Simulation summary

LDA predicts that TaNi2Al2Ge (I4/mmm) (remark: doubtful: it includes the strain energy of another functional's geometry) has an energy of mixing from TaNi2Al3 and TaNi2Ge3 in the P4/mmm structure of -46.89 meV/atom.
optB88-vdW gives AlNi<sub>2</sub>TaGe<sub>2</sub> (I4mm) (remark: doubtful: it includes the strain energy of another functional's geometry) an energy of mixing from TaNi2Al3 and TaNi2Ge3 in the P4/mmm structure of 0.562 meV/atom.